Computed values

trigonal Mg2NCl (P3m1) | HSE06, on the structure from r2SCAN, of the electrons alone, at long wavelengths | HSE06 refractive index: 2.009 | HSE06 birefringence: 0.081
Sc2TcO5 (C2/m) | HSE06, on the structure from r2SCAN, of the electrons alone, at long wavelengths | HSE06 refractive index: 2.223 | HSE06 birefringence: 0.327
monoclinic ordered Na0.4Li0.6N3 (C2/m) | HSE06, on the structure from r2SCAN, of the electrons alone, at long wavelengths | HSE06 refractive index: 1.601 | HSE06 birefringence: 0.484